{"compound": "KH", "space_group": "Fm-3m", "system": "(210) surface, ending in KH over KH", "method": "r²SCAN", "γ_surf [J/m2]": 0.27}